| Compound | Symmetry | Case | Theory | Remark | Result |
|---|---|---|---|---|---|
| In-Ga-O in the amorphous phase (In:Ga at. ratio 1:2) | - | O atom (bonded to 3 In and 1 Ga; 2.67 Å from the defect) at an O vacancy (charge 0; the missing O was bonded to 1 In and 2 Ga; nearest metals Ga at 1.5 Å, In at 1.5 Å, Ga at 2.5 Å, Ga at 3.3 Å and In at 3.4 Å) | HSE06 on r2SCAN geometries | such values missed their lab check; a learned potential made the glass | oxygen-17 quadrupolar coupling C_Q -3.21 MHz |
| bismuth oxyselenide | I4/mmm | (001) surface plane, anti-ThCr2Si2-type structure, 18.4 Å slab, with a stepped cut in a cell of 3.89 × 7.79 Å, for the Bi atom 1.68 Å below the outermost atom | DFT (r2SCAN) | the clean faces are a reconstruction, which may need heat to form; may depend on the slab's thickness | Bader effective charge Q 1.79 e; minimum Bi-O distance 2.204 Å |